First-principles data

A two-dimensional crystal of gallium(II) sulfide (GaS) (at the lattice parameters of GaSe) was studied in DFT (PBE), where its average nearest-neighbor distance ⟨d$_{NN}$⟩ equals 2.418 Å, its vertical distance between the top and bottom atoms equals 4.475 Å and its average S-site bond length (3 nearest neighbors) equals 2.418 Å. Within DFT-LDA, Sc$_{3}$LaB (#221) (at the lattice parameters of Sc$_{3}$LaN) is found to have an average nearest-neighbor distance ⟨d$_{NN}$⟩ of 2.457 Å and an average B-site bond length (6 nearest neighbors) of 2.269 Å. Within DFT (PBE), a sheet of HfZrSn4S12 (+4% uniaxial strain along a shortest lattice vector, other dimensions held) is found to have an average nearest-neighbor distance ⟨d$_{NN}$⟩ of 2.598 Å, a vertical distance between the top and bottom atoms of 2.908 Å, a distance from hafnium to the closest atom in its first coordination shell of 2.589 Å and a longest Hf–X distance (X = first-shell neighbor) of 2.591 Å. Within DFT (PBEsol), PbSiGe$_{2}$ (#25) ([100], [001] shear strain component = +2.25%) is found to have an average nearest-neighbor distance ⟨d$_{NN}$⟩ of 2.508 Å, a distance from lead to the closest atom in its first coordination shell of 2.639 Å and a longest Pb–X distance (X = first-shell neighbor) of 2.688 Å. Within DFT (PBE), ordered PbZr$_{0.5}$Ti$_{0.5}$O$_{3}$ (#99) (ε = +1% along [110], all other strain components zero) is found to have an average nearest-neighbor distance ⟨d$_{NN}$⟩ of 2.046 Å and a longest Zr–X distance (X = first-shell neighbor) of 2.117 Å. TaFeGe (P-62m) (on the lattice of CrFeGe) was studied in DFT (PBEsol), where its average nearest-neighbor distance ⟨d$_{NN}$⟩ equals 2.376 Å and its average Ta-site bond length (11 nearest neighbors) equals 2.639 Å. Within DFT (PBEsol), lutetium tantalate (LuTaO$_{4}$) (#31) (at the lattice parameters of ScTaO$_{4}$) is found to have an average nearest-neighbor distance ⟨d$_{NN}$⟩ of 1.921 Å and an average Lu-site bond length (5 nearest neighbors) of 2.129 Å. ordered K$_{0.5}$Li$_{0.5}$NbO$_{3}$ (#146) (under biaxial strain of -3% in the (0001) plane, other dimensions fixed) was studied in DFT (PBE), where its average nearest-neighbor distance ⟨d$_{NN}$⟩ equals 1.960 Å, its distance from potassium to the closest atom in its first coordination shell equals 2.651 Å and its longest K–X distance (X = first-shell neighbor) equals 2.780 Å. Mg$_{2}$PdZn (#123) (ε = -3% along [110], all other strain components zero) was studied in DFT (PBEsol), where its average nearest-neighbor distance ⟨d$_{NN}$⟩ equals 2.690 Å, its distance from zinc to the closest atom in its first coordination shell equals 2.757 Å and its longest Zn–X distance (X = first-shell neighbor) equals 3.167 Å. SrAgSH (#129) (at the lattice parameters of SrAgSF) was studied in r2SCAN meta-GGA, where its average nearest-neighbor distance ⟨d$_{NN}$⟩ equals 2.592 Å and its average H-site bond length (4 nearest neighbors) equals 2.486 Å. TiNb2CN2 (P3m1) (+2.4% uniaxial strain along [11-20], other dimensions held) was studied in r2SCAN meta-GGA, where its average nearest-neighbor distance ⟨d$_{NN}$⟩ equals 2.178 Å, its distance from niobium to the closest atom in its first coordination shell equals 2.195 Å and its longest Nb–X distance (X = first-shell neighbor) equals 2.258 Å. GeInSbS4 (I-4m2) (on the lattice of GeBiSbS4) was studied in DFT (PBE), where its average nearest-neighbor distance ⟨d$_{NN}$⟩ equals 2.697 Å and its average In-site bond length (6 nearest neighbors) equals 2.744 Å. nickel(II) fluoride (NiF$_{2}$) (#136) (at the lattice parameters of VF$_{2}$) was studied in DFT (PBE), where its average nearest-neighbor distance ⟨d$_{NN}$⟩ equals 2.101 Å and its average Ni-site bond length (6 nearest neighbors) equals 2.103 Å. Mg$_{2}$YTaO$_{6}$ (#123) (at the lattice parameters of Mg$_{2}$ScTaO$_{6}$) was studied in r2SCAN meta-GGA, where its average nearest-neighbor distance ⟨d$_{NN}$⟩ equals 2.060 Å and its average Y-site bond length (6 nearest neighbors) equals 2.018 Å. Within DFT (PBE), P$_{2}$TeO$_{8}$ (#58) (under biaxial strain of +4.5% in the (001) plane, other dimensions fixed) is found to have an average nearest-neighbor distance ⟨d$_{NN}$⟩ of 1.593 Å, a distance from oxygen to the closest atom in its first coordination shell of 1.460 Å and a longest O–X distance (X = first-shell neighbor) of 1.623 Å. Within DFT (PBEsol), Pb3SnTi2O9 (P4mm) (-1.5% biaxial strain in the (001) plane, other dimensions held) is found to have an average nearest-neighbor distance ⟨d$_{NN}$⟩ of 2.036 Å, a distance from oxygen to the closest atom in its first coordination shell of 1.792 Å and a longest O–X distance (X = first-shell neighbor) of 2.215 Å. ordered Si$_{0.5}$Sn$_{0.5}$ (#51) (under biaxial strain of -2.4% in the (001) plane, other dimensions fixed) was studied in DFT (PBEsol), where its average nearest-neighbor distance ⟨d$_{NN}$⟩ equals 2.465 Å, its distance from silicon to the closest atom in its first coordination shell equals 2.382 Å and its longest Si–X distance (X = first-shell neighbor) equals 2.548 Å. ScInYGaN$_{4}$ (#10) (ε = +1.6% along [100], all other strain components zero) was studied in DFT (PBEsol), where its average nearest-neighbor distance ⟨d$_{NN}$⟩ equals 2.216 Å, its distance from indium to the closest atom in its first coordination shell equals 2.243 Å and its longest In–X distance (X = first-shell neighbor) equals 2.447 Å. cubic BZO (#221) (under biaxial strain of +2.4% in the (110) plane, other dimensions fixed) was studied in DFT (PBE), where its average nearest-neighbor distance ⟨d$_{NN}$⟩ equals 2.316 Å, its distance from barium to the closest atom in its first coordination shell equals 2.992 Å and its longest Ba–X distance (X = first-shell neighbor) equals 3.064 Å. Within DFT (PBEsol), rutile vanadium dioxide (under biaxial strain of +1.6% in the (100) plane, other dimensions fixed) is found to have an average nearest-neighbor distance ⟨d$_{NN}$⟩ of 1.923 Å, a distance from oxygen to the closest atom in its first coordination shell of 1.923 Å and a longest O–X distance (X = first-shell neighbor) of 1.945 Å. AuCuSn$_{2}$ (#156) (ε = +2% along [0001], all other strain components zero) was studied in r2SCAN meta-GGA, where its average nearest-neighbor distance ⟨d$_{NN}$⟩ equals 2.693 Å, its distance from tin to the closest atom in its first coordination shell equals 2.745 Å and its longest Sn–X distance (X = first-shell neighbor) equals 2.867 Å. GeIn$_{3}$SbSe$_{7}$ (#156) (under biaxial strain of -2.25% in the (0001) plane, other dimensions fixed) was studied in rVV10, where its average nearest-neighbor distance ⟨d$_{NN}$⟩ equals 2.762 Å, its distance from germanium to the closest atom in its first coordination shell equals 2.818 Å and its longest Ge–X distance (X = first-shell neighbor) equals 2.838 Å. Pb2SbNbO6 (Amm2) (+2% biaxial strain in the (010) plane, other dimensions held) was studied in DFT (PBE), where its average nearest-neighbor distance ⟨d$_{NN}$⟩ equals 2.000 Å, its distance from oxygen to the closest atom in its first coordination shell equals 1.827 Å and its longest O–X distance (X = first-shell neighbor) equals 1.984 Å. YScN$_{2}$ (#123) ([001], [110] shear strain component = +3.6%) was studied in DFT (PBE), where its average nearest-neighbor distance ⟨d$_{NN}$⟩ equals 2.361 Å, its distance from nitrogen to the closest atom in its first coordination shell equals 2.361 Å and its longest N–X distance (X = first-shell neighbor) equals 2.368 Å.